DFT results

HSE06 hybrid DFT run on MgZnSe2 (P-4m2, no. 115), point defect F_i, alloy with an ordered atomic arrangement finished: distance from the F atom to its nearest neighbour, Mg (charge +1) = 1.88 Å